Computed values

formula  space group  functional  result
Au5CuMg4  P4/mmm, #123  DFT-r2SCAN  permittivity at 633 nm (ε1) -24; permittivity at 633 nm (ε2) 11
C10H7Br3N2O  P-1, #2  r2SCAN+rVV10  electron density of states mass 4.0 m_e; effective density of conduction states at 300 K 2e+20 per cm³; distance to the next conduction band 0.16 eV; hole mass 8.8 m_e; hole density of states mass 9.7 m_e; effective density of valence states at 300 K 7.5e+20 per cm³
Au7Rb3  Cmmm, #65  DFT-r2SCAN  colour CIELAB (L*) 67; colour CIELAB (a*) 0.00; colour CIELAB (b*) -10; colour CIELAB (C*) 10
perovskite CaZrS3  Pnma  r2SCAN shifted to the HSE06 gap  calculated onset above band gap 0.14 eV; onset of direct absorption at 10 per μm 2.37 eV; direct absorption at 589 nm 0.52 per μm; efficiency of an ideal solar cell 0.5 μm thick by direct absorption 18.8 %
Tl3TeO3F3  R3m, #160  DFT-HSE06  calculated band gap 3.97 eV
CuTe2I  P21/c, #14  r2SCAN+rVV10 shifted to the HSE06 gap  refractive index at 589 nm (at 47° from c) 4.06; refractive index at 589 nm (along b) 3.95; refractive index at 589 nm (at 21° from a) 4.31
Ga3Zn4PdY2  P-4m2, #115  DFT-r2SCAN  permittivity at 633 nm (ε1) -4.2; permittivity at 633 nm (ε2) 15
Hg2Nd  P6/mmm, #191  DFT-r2SCAN  colour CIELAB (L*) 78; colour CIELAB (a*) 3; colour CIELAB (b*) 5; colour CIELAB (C*) 6